First-principles data

| compound | case | theory | remark | result |
|---|---|---|---|---|
| the aqueous cleavage of the Ga-O bond of Ga(OH)F(H2O)-OGa(OH)2(H2O) (a cluster model of Ga2O3) by HF with H3O⁺ | 3 further explicit waters, etchant at 1 mol/L, its parts already together, a path on which the metal first binds the new group | r²SCAN-D4/SMD//B3LYP-D4 | this method missed its lab check; includes the metal's uptake of water; the metal may hold too few waters; forms with a further bridge, which can be much lower, were left out | free energy of the pre-reaction complex with respect to the isolated reactants at 25 °C -59.1 kJ/mol; Gibbs free energy of the first transition state (Ga-F bond formation) relative to the separated reactants at 25 °C -49.7 kJ/mol; ΔG for forming the first intermediate, with the bond unbroken and a new non-water ligand on the metal, from the separate reactants at 25 °C -79.0 kJ/mol; Gibbs free energy of the second transition state (H transfer) relative to the separated reactants at 25 °C -52.8 kJ/mol; relative Gibbs energy ΔG of INT2 (bond uncleaved, incoming non-water group bound to the metal, 25 °C, separated reactants as zero) -48.2 kJ/mol; free energy of the third transition state (Ga-O bond breaking) with respect to the isolated reactants at 25 °C -48.2 kJ/mol |
| HF2⁻-induced splitting of Si(OH)2F-OSiH3 (SiO2 model cluster) at its Si–O bond under aqueous conditions | no further explicit waters, etchant at 1 mol/L, associative path | DLPNO-CCSD(T)/CBS//B3LYP-D4 plus ωB97M-V/SMD solvation | this method missed its lab check; with so few waters the separated reactants lie too high, so the etchant seems too reactive | free energy of the pre-reaction complex with respect to the isolated reactants at 25 °C -10.0 kJ/mol; Gibbs free energy of the first transition state (Si-F bond formation) relative to the separated reactants at 25 °C 8.0 kJ/mol; relative Gibbs energy of the intermediate adduct (25 °C, separated reactants taken as zero) -11.7 kJ/mol; Gibbs free energy of TS2 (Si–O bond cleavage with H transfer) relative to the separated reactants at 25 °C 25.0 kJ/mol; Gibbs free energy change from the separated reactants to the product complex at 25 °C -30.2 kJ/mol |
| the aqueous cleavage of the Si-Si bond of SiF3-SiH3 (a cluster model of silicon) by water (helped by NH3) | 3 further explicit waters, etchant at 1 mol/L, associative path | PBE0-D3(BJ)/SMD//B3LYP-D4 | this method missed its lab check | free energy of the pre-reaction complex with respect to the isolated reactants at 25 °C 31.7 kJ/mol; ΔG_TS1 vs. isolated reactants (Si–O bond making plus 2 H transfers, T = 25 °C) 31.1 kJ/mol; relative Gibbs energy of intermediate 1 (adduct, 25 °C, separated reactants = 0) -28.7 kJ/mol; free energy of the second transition state (Si–Si bond breaking) with respect to the isolated reactants at 25 °C 44.2 kJ/mol; G_rel of intermediate 2 after bond scission and attachment of a new group to the center (25 °C, reference: separated reactants) 27.6 kJ/mol; ΔG(TS3, 2 H transfers) vs. separated reactants at 25 °C 26.9 kJ/mol |
| aqueous Si-Cl bond hydrolysis in the halogen-etched Si model cluster Si(SiH3)3-Cl | 1 further explicit water, in pure water, direct path with no adduct | DLPNO-CCSD(T)/CBS//B3LYP-D4 plus ωB97M-V/SMD solvation | this method missed its lab check | free energy of the pre-reaction complex with respect to the isolated reactants at 25 °C 26.1 kJ/mol; Gibbs free energy change from the separated reactants to the product complex at 25 °C 44.7 kJ/mol |
| aqueous cleavage of the Sn-O bond of Sn(OH)3-OGa(OH)2(H2O) (a cluster model of an oxide of In, Ga, Zn or Sn, such as IGZO or ITO) by HF | 3 further explicit waters, etchant at 1 mol/L, a path on which the metal first binds the new group | ωB97M-V/C-PCM//B3LYP-D4 | this method missed its lab check; includes the metal's uptake of water; the metal may hold too few waters; forms with a further bridge, which can be much lower, were left out | free energy of the pre-reaction complex with respect to the isolated reactants at 25 °C -80.4 kJ/mol; Gibbs free energy difference ΔG at 25 °C of transition state 1 (Sn-F formation accompanied by H transfer) with respect to the sum of the isolated reactants -50.2 kJ/mol; Gibbs free energy change from the separated reactants to the bond-intact intermediate bearing a new non-water ligand on the metal center at 25 °C -114.6 kJ/mol; Gibbs free energy of TS2 (Sn–O bond cleavage with H transfer) relative to the separated reactants at 25 °C -54.7 kJ/mol |
| the aqueous cleavage of the Cd-S bond of Cd(OH)(H2O)2-SH (a cluster model of CdS) by OH⁻ | 3 further explicit waters, etchant at 1 mol/L, hydrolysis | r²SCAN-D4/SMD//B3LYP-D4 | this method missed its lab check; includes the metal's uptake of water; the metal may hold too few waters | free energy of the pre-reaction complex with respect to the isolated reactants at 25 °C -26.1 kJ/mol; free-energy barrier from the separated reactants for Cd–O bond formation and Cd–S bond cleavage at 25 °C 35.5 kJ/mol; Gibbs free energy change from the separated reactants to the product complex at 25 °C 30.7 kJ/mol |
| the aqueous cleavage of the Si-O bond of Si(OSiH3)F2-OSiH3 (a cluster model of SiO2) by OH⁻ | no further explicit waters, etchant at 1 mol/L, associative path | ωB97M-V/SMD//B3LYP-D4 | this method missed its lab check; with so few waters the separated reactants lie too high, so the etchant seems too reactive | free energy of the pre-reaction complex with respect to the isolated reactants at 25 °C 17.7 kJ/mol; Gibbs free energy of the first transition state (Si-O bond formation) relative to the separated reactants at 25 °C 37.2 kJ/mol; relative Gibbs energy of the intermediate adduct (25 °C, separated reactants taken as zero) -109.8 kJ/mol; Gibbs free energy of TS2 (Si–O bond cleavage with H transfer) relative to the separated reactants at 25 °C -38.1 kJ/mol; Gibbs free energy change from the separated reactants to the product complex at 25 °C -72.7 kJ/mol |
| the aqueous cleavage of the Sn-N bond of Sn(OH)3-NHSn(OH)3 (a cluster model of the oxidised surface of a nitride of Sn) by HF with H3O⁺ | 3 further explicit waters, etchant at 1 mol/L, its parts already together, a path on which the metal first binds the new group | r²SCAN-D4/SMD//B3LYP-D4 | this method missed its lab check; includes the metal's uptake of water; the metal may hold too few waters; forms with a further bridge, which can be much lower, were left out | free energy of the pre-reaction complex with respect to the isolated reactants at 25 °C -149.8 kJ/mol; Gibbs free energy of TS2 (Sn–N bond cleavage with H transfer) relative to the separated reactants at 25 °C -98.0 kJ/mol; Gibbs free energy change from the separated reactants to the product complex at 25 °C -211.7 kJ/mol |
| the aqueous oxidation of the Si-Si bond of SiH2(NH2)-SiH3 (a cluster model of silicon-rich nitride) by H2O2 | 3 further explicit waters, etchant at 1 mol/L, multistep oxidation | r²SCAN-D4/SMD//B3LYP-D4 | this method missed its lab check | free energy of the pre-reaction complex with respect to the isolated reactants at 25 °C 14.2 kJ/mol; Gibbs energy at 25 °C of intermediate 1 (bond not yet cleaved) with respect to the infinitely separated reactants 41.3 kJ/mol; Gibbs energy of the second transition state relative to the separated reactants, Si–O forms and Si–O breaks, 25 °C 53.1 kJ/mol; Gibbs free energy change from the separated reactants to the second intermediate, an adduct, at 25 °C -21.6 kJ/mol; Gibbs energy of the third transition state relative to the separated reactants (2 Si-O bonds form, Si-Si breaks and O-O breaks, 25 °C) 0.0 kJ/mol; Gibbs free energy change from the separated reactants to the product complex at 25 °C -538.1 kJ/mol |
| aqueous reaction of water with the MoO3 model cluster MoO2(OH)-OMoO2OH that breaks the Mo–O bond | no further explicit waters, etchant at 1 mol/L, hydrolysis | ωB97M-V/C-PCM//B3LYP-D4 | this method missed its lab check; includes the metal's uptake of water; the metal may hold too few waters; forms with a further bridge, which can be much lower, were left out | free energy of the pre-reaction complex with respect to the isolated reactants at 25 °C 7.1 kJ/mol; Gibbs energy of the activated complex for molybdenum–oxygen bond rupture minus that of the isolated reactants at 25 °C 24.2 kJ/mol; Gibbs free energy change from the separated reactants to the product complex at 25 °C 47.1 kJ/mol |
| oxidation of the Si–Ge linkage in the SiGe model compound SiF3–Ge(GeH3)3 with AcOOH in H2O | 3 further explicit waters, etchant at 1 mol/L, multistep oxidation | r²SCAN-D4/SMD//B3LYP-D4 | this method missed its lab check | free energy of the pre-reaction complex with respect to the isolated reactants at 25 °C 25.8 kJ/mol; Gibbs free energy difference ΔG at 25 °C of transition state 1 (Si-O formation accompanied by H transfer) with respect to the sum of the isolated reactants 30.9 kJ/mol; relative Gibbs energy of intermediate 1 (adduct, 25 °C, separated reactants = 0) 14.3 kJ/mol; Gibbs energy at 25 °C of the second transition state, where the silicon–oxygen bond forms, referenced to infinitely separated reactants 43.0 kJ/mol; Gibbs free energy change from the separated reactants to the second intermediate, an adduct, at 25 °C 10.4 kJ/mol; Gibbs energy of the third transition state relative to the separated reactants (Ge-O forms, Si-Ge breaks and O-O breaks, 25 °C) 3.4 kJ/mol |
| aqueous-phase Si–N bond scission by F⁻/NH4⁺ in the SiN_x model cluster Si(NHSiH3)(OH)2-NHSiH3 | 3 further explicit waters, etchant at 1 mol/L, its parts already together, associative path | ωB97M-V/C-PCM//B3LYP-D4 | this method missed its lab check | free energy of the pre-reaction complex with respect to the isolated reactants at 25 °C 18.1 kJ/mol; Gibbs free energy of the first transition state (Si-F bond formation) relative to the separated reactants at 25 °C 47.8 kJ/mol; relative Gibbs energy of intermediate 1 (adduct, 25 °C, separated reactants = 0) 28.2 kJ/mol; Gibbs free energy of the second transition state (H transfer) relative to the separated reactants at 25 °C 45.1 kJ/mol; Gibbs free energy change from the separated reactants to the second intermediate, an adduct, at 25 °C 16.6 kJ/mol; free energy of the third transition state (Si-N bond breaking) with respect to the isolated reactants at 25 °C 18.6 kJ/mol |